Within CCSD(T)//ωB97X-D3(BJ), the bimolecular gas-phase exchange MoOF4 + Al(CH3)2Cl → MoOClF3 + Al(CH3)2F (remark: not checked against measurements) is found to have an enthalpy change of the reaction at 298 K of -10.1 kJ mol⁻¹.
the gas-phase reaction Ge(OMe)4 + HF → GeF(OMe)3 + MeOH was studied in CCSD(T)//PBE0-D3(BJ) (remark: not checked against measurements), where its reaction enthalpy ΔHr at T = 298 K equals -19.2 kJ mol⁻¹.
Within r2SCAN-D4//ωB97X-D3(BJ), the gas-phase oxygen transfer Ir(MeCp) + N2O → IrO(MeCp) + N2 (remark: the same calculation in ωB97M-V missed its lab check on transition metals' reaction enthalpies; strong spin-orbit coupling is left out) is found to have an enthalpy change of the reaction at 298 K of -463.3 kJ mol⁻¹.
Within CCSD(T)//PBE0-D3(BJ), the gas-phase reaction SiCl2(CH3)2 → SiCl(CH2)(CH3) + HCl (remark: not checked against measurements) is found to have a reaction enthalpy ΔrH at T = 298 K of 326.5 kJ mol⁻¹.